WC gives a sheet of Ge2SSe (P21/m) (1 layer) (remark: doubtful) an electron affinity of 3.7 eV.

GGA-PBE predicts that the (110) orthorhombic AgTaS₃ surface (Cmcm) (9.9 Å thick) has an electron affinity of 5.3 eV.

vdW-DF-cx gives the (100) tetragonal MgTaNbO₆ surface (P4̄2₁m) (4.7 Å thick) an electron affinity of 4.8 eV.

DFT-LDA predicts that an isolated sheet of BiSb₃Se₆ has an electron affinity of 5.0 eV.

r²SCAN gives the (112̄0) trigonal InBPAs surface (P3m1) (5.6 Å thick) an electron affinity of 4.9 eV.

GGA-PBE predicts that the (11-20) surface of Al2PAs (R3m) (7.9 Å film) has an electron affinity of 4.3 eV.

GGA-PBEsol predicts that the (112̄0) trigonal Ga₂BSbAs₂ surface (P3m1) (7.8 Å thick) has an electron affinity of 4.3 eV.

HSE gives the (11-20) surface of LaYO3 (P-3m1) (7.5 Å film) an electron affinity of 1.1 eV.

GGA-PBE predicts that the (001) surface of stishovite (SiO2) (P42/mnm) (6.7 Å film) has an electron affinity of 4.4 eV. In the lab, SiO2 (amorphous) shows an electron affinity of 0.9 eV (300 K, approximate).

GGA-PBE gives the (101̄0) trigonal Li₃Al₂GaO₆ surface (P31m) (13.9 Å thick) an electron affinity of 4.1 eV.

GGA-PBE predicts that the (101) tetragonal YOCl surface (P4/nmm) (6.6 Å thick) has an electron affinity of 2.0 eV.

HSEsol gives the (100) surface of YSc2InN4 (I4/mmm) (11.6 Å film) an electron affinity of 2.4 eV.

WC gives an isolated sheet of BiSbSe₃ an electron affinity of 5.1 eV.

GGA-PBEsol predicts that the (110) surface of zinc-blende GaP (F-43m) (9.6 Å film) has an electron affinity of 4.5 eV. Measurements on it find an electron affinity of 3.45 eV (single crystal, (110) face, cleaved surface, approximate preliminary value, photoemission).

r2SCAN+rVV10 gives an isolated sheet of orthorhombic ordered W₀.₅Mo₀.₅Se₂ (Pmma) (2 monolayers) an electron affinity of 4.0 eV.

PBE+D3(BJ) gives an isolated sheet of triclinic Sn₃Se₄S₂ (P1̄) (2 monolayers) an electron affinity of 5.2 eV.

SCAN gives an isolated sheet of MgSnGe₂O₄ (remark: doubtful) an electron affinity of 2.7 eV.

GGA-PBEsol gives the (110) tetragonal MgGeAs₂ surface (I4̄2d) (10.6 Å thick) an electron affinity of 4.3 eV.

PW91 predicts that the (101̄0) trigonal In₅GaP₆ surface (P31m) (6.2 Å thick) has an electron affinity of 4.2 eV.

HSE predicts that an isolated sheet of CdCl2-type CdBr₂ (R3̄m) (3 monolayers) has an electron affinity of 3.8 eV.

r²SCAN gives the (001) monoclinic YTaO₄ surface (P2₁) (16.1 Å thick) an electron affinity of 0.7 eV.

DFT-LDA predicts that the (11-20) surface of AuInTe2 (P3m1) (6.8 Å film) has an electron affinity of 4.5 eV.

r²SCAN predicts that the (112̄0) rhombohedral ordered In₀.₅Al₀.₅P surface (R3m) (4.0 Å thick) has an electron affinity of 3.6 eV.

MS2 predicts that the (112̄0) rhombohedral BiAlO₃ surface (10.8 Å thick) has an electron affinity of 3.4 eV.

HSE06@PBE predicts that the (100) tetragonal ZrO₂ surface (P4₂/nmc) (3.6 Å thick) has an electron affinity of 2.0 eV. Experiment gives ZrO2 (phase not stated) an electron affinity of 2.5 eV.

PBE+D3(BJ) predicts that a (110)-oriented film of LiZnP (ca. 14 Å thick) has an electron affinity of 3.0 eV.

PBE+D3(BJ) gives an isolated sheet of monoclinic BiAsN₂F₂ (C2/c) (number of layers: 1) an electron affinity of 3.7 eV.

GGA-PBEsol gives the (110) tetragonal Zn₂SiO₄ surface (I4̄2d) (12.4 Å thick) an electron affinity of 5.5 eV.

WC gives the (112̄0) rhombohedral ordered AlAs₀.₅Sb₀.₅ surface (R3m) (10.5 Å thick) an electron affinity of 4.4 eV.

GGA-PBE predicts that the (010) monoclinic HfVO₄ surface (Pc) (14.8 Å thick) has an electron affinity of 4.6 eV.

GGA-PBEsol predicts that the (11-20) surface of GaAlPSb (R3m) (4.1 Å film) has an electron affinity of 3.8 eV.

GGA-PBE gives the (111) surface of diamond cubic Si (Fd-3m) (6.3 Å film, hydrogen-capped) an electron affinity of 3.5 eV.